| formula | space group | functional | remark | result |
|---|---|---|---|---|
| monoclinic Co₃Ni₂Pt | C2/m, monoclinic | r²SCAN | - | abs(P(E_F)) 61 %; ferromagnetic stabilization energy relative to the lowest competing magnetic order 12.6 meV per magnetic atom |
| tetragonal ScVGe | P4/nmm, tetragonal | r²SCAN | the magnetic order is undecided | abs(P(E_F)) 36 % |
| triclinic Sc₁₇Ti₄Ta₄C₂₁ | P-1, triclinic | r²SCAN | the magnetic order is undecided | abs(P(E_F)) 88 % |
| tetragonal BaW₄B₄ | I-42m, tetragonal | r²SCAN | - | abs(P(E_F)) 28 %; ferromagnetic stabilization energy relative to the lowest competing magnetic order -54 meV per magnetic atom |
| orthorhombic ThNi₃ | Immm, orthorhombic | r2SCAN+rVV10 | the magnetic order is undecided | abs(P(E_F)) 30 %; ferromagnetic stabilization energy relative to the lowest competing magnetic order 0.2 meV per magnetic atom |
| triclinic Sc₉Ti₂Ta₂C₁₁ | P-1, triclinic | r²SCAN | the magnetic order is undecided | abs(P(E_F)) 82 % |
| Ca7Ag24AuF48 | Cmm2 | r²SCAN | the magnetic order is undecided | abs(P(E_F)) 100 % |
| VO2 | Pbca | r²SCAN | - | abs(P(E_F)) 100 %; ferromagnetic stabilization energy relative to the lowest competing magnetic order 25.8 meV per magnetic atom |